Calculated properties

## amorphous indium-zinc oxide (1:1 In:Zn), O atom (neighbours Zn at 1.98 Å (which has 4 O), In at 2.05 Å (5 O), In at 2.16 Å (6 O)), defect-free, quenched sample 2, 1 eV broadening, energy scale calibrated to ZnO's measured peak
r²SCAN with a full core hole results
remark: such values missed their lab check; a learned potential made the glass
onset of the O K-edge absorption (where the cross-section reaches 0.25 Mb): 531.27 eV
centroid of the O K-edge absorption (over 528 to 548 eV): 537.99 eV
peak energy of the O K-edge absorption (1st of 3 peaks): 533.8 eV
peak energy of the O K-edge absorption (2nd of 3 peaks): 536.6 eV
peak energy of the O K-edge absorption (3rd of 3 peaks): 547.1 eV

## amorphous form of InGaZnO4, O atom (bonded to 4 In; 3.72 Å from the defect) at an O vacancy holding two H (charge 0; as two H on metals; the missing O was bonded to 3 In and 1 Zn; nearest metals In at 2.1 Å, In at 2.3 Å, Zn at 2.3 Å, In at 2.4 Å and Zn at 2.9 Å)
r²SCAN results
remark: such values missed their lab check; a learned potential made the glass; includes a lasting rearrangement of the glass
quadrupole coupling C_Q of ¹⁷O: -1.25 MHz
field-gradient asymmetry η: 0.03